First-principles data

gas-phase reaction Al(CH3CH(CH3)O)(CH3)2 + cyclo[OSiH2OSiH2] → Al(OSiH2OSiH2CH3)(CH3CH(CH3)O)(CH3), second reactant: a molecular model of a siloxane ring of two Si; surface modeled: silica by PW6B95-D3(BJ)//ωB97X-D3(BJ) (remark: not checked against measurements) => enthalpy of the singlet transition state relative to the separated reactants at 298 K -58.9 kJ/mol
gas-phase reaction Ta(OMe)5 + NH3 → Ta(NH2)(OMe)4 + MeOH by CCSD(T)//PBE0-D3(BJ) (remark: not checked against measurements; the saddle lies below the separated products; the barrier from the reactants' complex may be much higher) => single-step enthalpy barrier at 298 K from separated reactants 11.4 kJ/mol
gas-phase reaction SiH2Cl2 + HI → SiH2ClI + HCl by ωB97M-V//ωB97X-D3(BJ) (remark: this method missed its lab check on activation energies) => enthalpy of the singlet transition state relative to the separated reactants at 298 K 152.9 kJ/mol
gas-phase protolysis Ir(EtCp)(cod) + N2H4 → Ir(NH2NH)(cod) + EtCpH, EtCpH: 1-ethylcyclopentadiene, cod: 1,5-cyclooctadiene by r2SCAN-D4//ωB97X-D3(BJ) (remark: the same calculation in ωB97M-V missed its lab check on activation energies; the saddle lies below the separated products) => enthalpy of the singlet transition state relative to the separated reactants at 298 K 82.4 kJ/mol
TaI5 + SiH2Cl2 → TaHI4 + SiHCl2I (gas-phase ligand exchange) by PW6B95-D3(BJ)//ωB97X-D3(BJ) (remark: not checked against measurements) => enthalpy of the singlet transition state relative to the separated reactants at 298 K 48.5 kJ/mol
gas-phase reaction CH3CH2OH + SiH(NH2)3 → H2 + Si(NH2)3(OCH2CH3), second reactant: a molecular model of a hydride on nitride; surface modeled: silicon nitride by ωB97M-V//ωB97X-D3(BJ) (remark: not checked against measurements) => enthalpy of the singlet transition state relative to the separated reactants at 298 K 99.2 kJ/mol
the gas-phase reaction Al(CH3CH(CH3)O)(C2H5)2 → Al(C2H5)2(CH3) + CH3CHO by RPBE//PBE0-D3(BJ) (remark: the same calculation in ωB97M-V missed its lab check on main-group barriers) => enthalpy of activation at 298 K for a single step 143.8 kJ/mol
the gas-phase reaction HfCpCl3 + Si(OOH)(OSiH3)3 → Hf(OOSi(OSiH3)3)Cl3 + CpH, second reactant: a molecular model of a hydroperoxide; surface modeled: silica by PBE0-D3(BJ)//ωB97X-D3(BJ) (remark: not checked against measurements; another of the model's groups binds in the highest saddle, which may lie too low; part of the path wasn't followed, so the barrier may be higher) => enthalpy of the singlet transition state relative to the separated reactants at 298 K 38.4 kJ/mol
MoOCl4 + Si2H6 → MoH(O)Cl3 + SiH3SiH2Cl (gas-phase ligand exchange) by r2SCAN-D4//ωB97X-D3(BJ) (remark: not checked against measurements; part of the path wasn't followed, so the barrier may be higher) => enthalpy of the singlet transition state relative to the separated reactants at 298 K 76.2 kJ/mol
gas-phase silylation SiHCl3 + SiHCl3 → SiHCl2SiCl3 + HCl by CCSD(T)//ωB97X-D3(BJ) (remark: not checked against measurements) => enthalpy of the singlet transition state relative to the separated reactants at 298 K 287.4 kJ/mol
gas-phase reaction WF6 + cyclo[NHSiH2NHSiH2] → W(cyclo[NSiH2NHSiH2])F5 + HF, second reactant: a molecular model of a silazane ring of two Si; surface modeled: silicon nitride by ωB97M-V//ωB97X-D3(BJ) (remark: not checked against measurements; a structure keeps a stray imaginary mode) => enthalpy of the singlet transition state relative to the separated reactants at 298 K 81.2 kJ/mol
gas-phase reaction Ru(C2H5)Cp(CO)2 + cyclo[OSiH2OSiH2OSiH2] → Ru(OSiH2OSiH2OSiH2CH2CH3)Cp(CO)2, second reactant: a molecular model of a siloxane ring of three Si; surface modeled: silica by r2SCAN-D4//ωB97X-D3(BJ) (remark: not checked against measurements; part of the path wasn't followed, so the barrier may be higher) => enthalpy of the singlet transition state relative to the separated reactants at 298 K 242.6 kJ/mol